Computed values

| compound | space group | case | method | remark | result |
|---|---|---|---|---|---|
| Sc2Zr3Zn2 | R3m | Au substituting for Zn (next to 4 Sc, 3 Zn and 4 Zr), 1 in 8 | optB88-vdW | doubtful: the average over energy may be far from the value at the Fermi level itself, and can even change the other way | density of states within about 0.4 eV of the Fermi level 0.798 states/eV per atom |
| PtAu4Ag | Cmmm | V(Pt)⁰ center, 36-atom simulation cell | mBEEF | - | density of states within about 0.4 eV of the Fermi level 0.305 states/eV per atom |
| Pd3Pt3NiSn | Amm2 | - | SevenNet-0 (machine-learned potential) | - | bulk modulus 185 GPa |
| NiWO4 | P21/c | (010) surface, 9.3 Å film | PET-OMat-S (machine-learned potential) | - | surface energy 0.9 J/m² |
| Mg6Si2N | Fm-3m | (111)-oriented surface, t_film = 4.9 Å | r2SCAN+rVV10 | - | theoretical band gap 0.0 eV |
| Sc6TaO12 | R-3 | (10-11)-oriented surface, t_film = 11.8 Å | r2SCAN meta-GGA | doubtful: the cells may differ in a second way, such as a distortion that only some of them made, so their differences needn't come from the stated change | surface energy 1.3 J/m² |
| RuPdGa2 | P4/mmm | - | PET-MAD-S 1.6 (machine-learned potential) | - | volume 14 Å³ per atom |
| GeSiC3 | Cm | - | HISS | - | density of states within about 0.4 eV of the Fermi level 0.058 states/eV per atom |
| TiV2 | I4/mmm | - | MEAM (force field) | doubtful: it relaxed to a cell whose proportions differ from the given one's by over 8% | bulk modulus 158 GPa |
| ordered W0.6875Mo0.3125 | Pm | V(Mo)⁰ center (site 3 of 4), 32-atom simulation cell | HISS | - | density of states within about 0.4 eV of the Fermi level 0.337 states/eV per atom |
| Sc2NiAg | P4/mmm | (110)-oriented surface, t_film = 9.0 Å | DFT-LDA | - | work function 3.6 eV |
| Ti7TaC4 | R3m | neutral N interstitial, 24-atom cell, from the pure elements | TM | doubtful: it includes the strain energy of another functional's geometry | defect formation energy -4.1 eV |